{"formula": "Ba₄SSe₃", "sg": "P4/mmm, no. 123", "xc": "DFT (LDA)", "remark": "doubtful", "electron effective mass m* [mₑ]": 0.39}
{"formula": "Zn₃MgGe₄O₁₂", "sg": "C2, no. 5", "xc": "DFT-PBEsol", "electron effective mass m* [mₑ]": 0.29}